First-principles data

| Formula | Functional | Surface energy (E$_{surf}$) [J/m^2] | Clearing chemical potential [eV] | Average surface stress [N/m] | Distance in chemical potential to a phase boundary [eV] | Segregation energy (E$_{segr}$) [eV] |
|---|---|---|---|---|---|---|
| indium in silicon (001) strained by −1.5% and exposed to arsenic at Δμ = −0.12 eV | r2SCAN | 0.493 | -0.991 | 1.84 | 0.87 | -1.05 |